First-principles data

Crystal & Symmetry & Case & Functional & Remark & Result \\
\hline
SrBi₂O₄ & - & 2D slab & GGA-PBEsol & doubtful: it includes the strain energy of another functional's geometry & formation energy -1.70 eV per atom \\
Sn₃Ge & P4̄m2 & neutral Ge vacancy (V_{Ge}), -1.6% biaxial (001) strain, 32-atom supercell, Ge-rich conditions & GGA-PBEsol & doubtful: it includes the strain energy of another functional's geometry & formation energy 1.63 eV \\
SnSi₅ & Pm & - & GGA-PBEsol & - & formation energy 0.09 eV per atom \\
CaPd2As2 & I4/mmm & (100) surface, 4.3 Å film & GGA-PBEsol & doubtful & density of states within about 0.2 eV of the Fermi level 0.431 states/eV per atom \\
VMo₃N₄ & P3̄m1 & neutral N vacancy (Vac_{N}) (next to 3 Mo and 3 V), cell size N_atoms = 32 & RPBE & - & density of states within about 0.4 eV of the Fermi level 0.477 states/eV per atom \\
SnGeO₄ & Cmmm & (010) slab, 13.1 Å thick layer & RPBE & doubtful: it includes the strain energy of another functional's geometry & surface energy 0.72 J/m² \\
TiNb₄CN₄ & C2/m & - & SCAN & - & density of states within about 0.4 eV of the Fermi level 0.401 states/eV per atom \\
CdHgBr₄ & C2/m & - & PBE+D3(BJ) & - & volume 29.6 Å³ per atom \\